When a (1 1 0)-oriented surface of MnZn in Pm$\bar{3}$m (thickness t = 4.2 Å) is calculated with DFT-PBEsol, the net magnetic moment is 1.66 μB/atom.